Mo1 O6 Sr2 W1 in Fm-3m, cubic | HSE06 hybrid DFT | calculated energy gap 0.00 eV